Computed values

compound	space group	method	result
NaTl$_{5}$Br$_{6}$	C2/m	r²SCAN+rVV10	d$_{NN}$(Na–Br) 2.97 Å; d$_{NN}$(Tl–Br) 3.23 Å
YSc3Au4	R-3m	r²SCAN	d$_{NN}$(Sc–Au) 2.80 Å; d$_{NN}$(Y–Au) 3.06 Å
YNiGe	Imm2	r²SCAN	d$_{NN}$(Ni–Ge) 2.43 Å; d$_{NN}$(Y–Ni) 2.87 Å; d$_{NN}$(Y–Ge) 2.92 Å
NiAs-type palladium monoantimonide	-	r²SCAN	d$_{NN}$(Pd–Sb) 2.76 Å
Ba$_{3}$Ag$_{2}$PuO$_{9}$	P$\bar{3}$m1	r²SCAN	d$_{NN}$(Pu–O) 2.00 Å; d$_{NN}$(Ag–O) 2.11 Å; d$_{NN}$(Ba–O) 2.80 Å
Ba2B6O9(OH)4	P21	r²SCAN	d$_{NN}$(H–O) 0.97 Å; d$_{NN}$(B–O) 1.36 Å; d$_{NN}$(Ba–O) 2.66 Å
KNpBr6	C2/m	r²SCAN+rVV10	d$_{NN}$(Np–Br) 2.67 Å; d$_{NN}$(K–Br) 3.25 Å
Li3Nb6O11	P-3m1	r²SCAN	d$_{NN}$(Nb–O) 1.99 Å; d$_{NN}$(Li–O) 2.01 Å
KBaRhH$_{6}$	F$\bar{4}$3m	r²SCAN	d$_{NN}$(Rh–H) 1.66 Å; d$_{NN}$(Ba–H) 2.85 Å; d$_{NN}$(K–H) 2.85 Å
Eu$_{4}$Bi$_{2}$O	I4/mmm	r²SCAN+rVV10	d$_{NN}$(Eu–O) 2.44 Å; d$_{NN}$(Eu–Bi) 3.33 Å
V$_{3}$PdCu	I4mm	r²SCAN	d$_{NN}$(V–Cu) 2.56 Å; first-neighbor distance r(V–V) 2.57 Å; d$_{NN}$(Pd–Cu) 2.61 Å
KLaP$_{2}$S$_{6}$	P2$_{1}$/c	r²SCAN	d$_{NN}$(P–S) 2.00 Å; d$_{NN}$(La–S) 3.02 Å; d$_{NN}$(K–S) 3.25 Å
Rb$_{2}$Co[B$_{6}$O$_{7}$(OH)$_{6}$]$_{2}$·4H$_{2}$O	P$\bar{1}$	r²SCAN+U	d$_{NN}$(H–O) 0.97 Å; d$_{NN}$(B–O) 1.35 Å; d$_{NN}$(Co–O) 2.09 Å; d$_{NN}$(Rb–O) 2.85 Å
YbAgGe	P$\bar{6}$2m	r²SCAN	d$_{NN}$(Ag–Ge) 2.73 Å; d$_{NN}$(Yb–Ge) 3.00 Å
MnCo4Sn6	Cm	r²SCAN	d$_{NN}$(Co–Sn) 2.47 Å; d$_{NN}$(Mn–Co) 2.79 Å
La$_{7}$AsS$_{5}$	Cmcm	r²SCAN+rVV10	d$_{NN}$(La–S) 2.82 Å; d$_{NN}$(La–As) 3.00 Å
Sc$_{6}$CrBi$_{2}$	P$\bar{6}$2m	r²SCAN	d$_{NN}$(Sc–Cr) 2.76 Å; d$_{NN}$(Sc–Bi) 3.03 Å
Mg$_{9}$Cu$_{2}$Al$_{3}$Si$_{7}$	P$\bar{6}$	r²SCAN	d$_{NN}$(Cu–Si) 2.34 Å; d$_{NN}$(Al–Si) 2.52 Å; d$_{NN}$(Mg–Si) 2.66 Å
Ca5MnP4	Cm	r²SCAN	d$_{NN}$(Mn–P) 2.50 Å; d$_{NN}$(Ca–P) 2.77 Å
Ca3Cu2In9	Immm	r²SCAN	d$_{NN}$(Cu–In) 2.75 Å; first-neighbor distance r(In–In) 2.88 Å; d$_{NN}$(Ca–Cu) 3.32 Å; d$_{NN}$(Ca–In) 3.37 Å
Nb$_{2}$IrSi$_{2}$	P4/mbm	r²SCAN	first-neighbor distance r(Si–Si) 2.33 Å; d$_{NN}$(Ir–Si) 2.38 Å; d$_{NN}$(Nb–Si) 2.66 Å
Sr$_{2}$MnPd$_{4}$As$_{3}$	P$\bar{4}$m2	r²SCAN	d$_{NN}$(Pd–As) 2.50 Å; d$_{NN}$(Mn–Pd) 2.57 Å; d$_{NN}$(Sr–As) 3.29 Å
ordered RbMg$_{0.5}$Hg$_{0.5}$F$_{3}$	Fm$\bar{3}$m	r²SCAN	d$_{NN}$(Mg–F) 1.99 Å; d$_{NN}$(Hg–F) 2.29 Å; d$_{NN}$(Rb–F) 3.03 Å
Fr$_{2}$Ga$_{2}$As$_{2}$O$_{7}$	Imm2	r²SCAN	d$_{NN}$(As–O) 1.77 Å; d$_{NN}$(Ga–O) 1.80 Å; d$_{NN}$(Fr–O) 3.01 Å